First-principles data

1. indium(III) telluride in C2/m: PBE+D3(BJ) shortest distance from In to another atom 2.883 Å